1. AsS (space group #194), at 4.5 gigapascals: r2SCAN (remark: doubtful: it includes the strain energy of another functional's geometry) enthalpy relative to the C2/c structure 411.5 meV/atom